Calculated properties

| compound | symmetry | theory | remark | result | lab value |
|---|---|---|---|---|---|
| YGeTe4 | No. 129 | r2SCAN+D4 | - | density ρ 6.31 g/cm3; energy above the convex hull of competing phases 21 meV atom⁻¹; DOS at the Fermi level 0.17 per eV per atom | - |
| HoNbC2 | Fd-3m | DFT (r2SCAN) | - | formation energy -0.60 eV/atom | - |
| SnSbTe | P-3m1 | r2SCAN+rVV10 | - | total magnetic moment per atom 0.00 Bohr magnetons per atom | - |
| Na8Pd3As | No. 166 | DFT (r2SCAN) | - | volume 23.6 Å³ per atom | - |
| Ti3Te | Pm-3m | r2SCAN with the coupling to phonons | - | Sommerfeld constant γ from r2SCAN 27.64 mJ/(mol K²) | - |
| LuThNH3 | No. 156 | DFT (r2SCAN) | - | formation energy -0.97 eV/atom | - |
| Mn2FeH2 | No. 139 | DFT (r2SCAN) | - | maximum magnetic moment on an individual atom 2.85 Bohr magnetons; magnetization 0.00 T; absolute spin polarisation at the Fermi level 0.0 %; energy by which FM order is favored over the best competing order -8 meV per magnetic atom | - |
| LiPtAl2 | No. 225 | DFT (r2SCAN) | - | electrical resistivity due to phonon scattering at 300 K in the direction of highest conductivity, calculated with r²SCAN 6.30 μΩ-cm; maximum-to-minimum directional resistivity ratio from the r²SCAN functional 1; r2SCAN electron-phonon resistivity at 77 K in the Ziman approximation 0.78 μΩ-cm; phonon-limited temperature coefficient of resistivity α (r2SCAN, 300 K) 0.40 % per K; r2SCAN Drude scattering time τ at 300 K 15.2 fs; plasma energy ħω_p (r2SCAN) 7.15 eV | - |
| rock-salt zinc oxide | No. 225 | DFT (r2SCAN) | - | G-modulus 75 GPa; tensile modulus 198 GPa | ZnO (P63mc): Young's modulus 123.5 GPa (polycrystal, 298 K); ZnO (zincite, P63mc): shear modulus 46.8 GPa (single crystal, 298 K) |
| HfTaMo | I4mm | DFT-PBEsol | - | electron-phonon-coupling-weighted log-average phonon energy 11.8 meV; London magnetic penetration depth of the defect-free crystal 52 nm; ξ0 (clean limit) 39 nm; Fermi-surface variation of the superconducting energy gap Δ 65 %; twice the first moment of the Eliashberg function α²F(ω) 208 meV²; defect-free depairing current density jdp 94 MA/cm² | - |
| SrTlSn | No. 186 | DFT (r2SCAN) | - | density ρ 6.89 g/cm3; energy above the convex hull of competing phases 31 meV atom⁻¹; E_coh 2.88 eV/atom; DOS at the Fermi level 0.27 per eV per atom | - |
| Cs2ZrF6 | P-3m1 | DFT (r2SCAN) | without LO-TO splitting | top zone-centre optical mode 568 cm-1 | - |
| alpha-gallium phosphate | - | r2SCAN, static, by perturbation theory | - | static powder d_eff 0.65 pm/V; maximum static SHG coefficient for parallel polarizations 0.94 pm/V | - |
| SrTl3 | Pm-3m | DFT (r2SCAN) | - | density ρ 9.61 g/cm3; energy above the convex hull of competing phases 30 meV atom⁻¹; E_coh 2.32 eV/atom; DOS at the Fermi level 0.55 per eV per atom | - |
| Ga2O3 | Cmc21 | DFT (r2SCAN) | - | clamped-ion dielectric permittivity ε(∞) 3.04 | Ga2O3 (β, C2/m): electronic permittivity 3.57 |
| V2TcOs | No. 225 | DFT (r2SCAN) | - | maximum magnetic moment on an individual atom 0.44 Bohr magnetons; magnetization 0.13 T; absolute spin polarisation at the Fermi level 59 %; energy by which FM order is favored over the best competing order 5 meV per magnetic atom | - |